Simulation summary

[HSE06] SrVF6 [R-3m]: volume = 13 Å3/atom
[MACE-MPA-0 (machine-learned potential)] hexagonal RbIBr₂ [P6₃/mmc]: c11 = 7.48 GPa, c12 = 4.54 GPa, c13 = 7.74 GPa, c33 = 14.47 GPa, c44 = -0.93 GPa